1. nickel metasilicate (space group C2/c), temperature: 600 K: r2SCAN+U lattice thermal conductivity within one 100 nm grain (a) 2.3 W/(m K), lattice thermal conductivity within one 100 nm grain (b) 1.9 W/(m K), lattice thermal conductivity within one 100 nm grain (c) 4.1 W/(m K)
2. Mg2MnSc2S6 (space group C2/m), temperature: 300 K: r2SCAN meta-GGA lattice thermal conductivity within one 100 nm grain (a) 2.5 W/(m K), lattice thermal conductivity within one 100 nm grain (b) 1.9 W/(m K), lattice thermal conductivity within one 100 nm grain (c) 2.0 W/(m K)
3. YAgO2 (space group P63/mmc), temperature: 600 K: r2SCAN meta-GGA lattice thermal conductivity within one 100 nm grain (a) 4.4 W/(m K), lattice thermal conductivity within one 100 nm grain (b) 4.4 W/(m K), lattice thermal conductivity within one 100 nm grain (c) 7.3 W/(m K)
4. MgBeSi2P4 (space group I-4), temperature: 300 K: r2SCAN meta-GGA lattice thermal conductivity within one 100 nm grain (a) 15 W/(m K), lattice thermal conductivity within one 100 nm grain (b) 15 W/(m K), lattice thermal conductivity within one 100 nm grain (c) 13 W/(m K)
5. Ni6O7 (space group P-1), temperature: 600 K: r2SCAN+U lattice thermal conductivity within one 100 nm grain (a) 4.1 W/(m K), lattice thermal conductivity within one 100 nm grain (b) 4.0 W/(m K), lattice thermal conductivity within one 100 nm grain (c) 3.3 W/(m K)
6. perovskite praseodymium gallate, temperature: 600 K: r2SCAN meta-GGA lattice thermal conductivity within one 100 nm grain (a) 2.4 W/(m K), lattice thermal conductivity within one 100 nm grain (b) 2.6 W/(m K), lattice thermal conductivity within one 100 nm grain (c) 2.7 W/(m K)
7. Sr2SnN2 (space group Cmce), temperature: 300 K: r2SCAN meta-GGA (remark: metallic, and in good metals electrons carry most of the heat; the lattice part leaves out scattering by electrons, so may be too high) lattice thermal conductivity within one 100 nm grain (a) 3.0 W/(m K), lattice thermal conductivity within one 100 nm grain (b) 2.3 W/(m K), lattice thermal conductivity within one 100 nm grain (c) 2.1 W/(m K)
8. SrGa2Te4 (space group Cccm), temperature: 600 K: r2SCAN+rVV10 lattice thermal conductivity within one 100 nm grain (a) 1.1 W/(m K), lattice thermal conductivity within one 100 nm grain (b) 0.62 W/(m K), lattice thermal conductivity within one 100 nm grain (c) 0.60 W/(m K)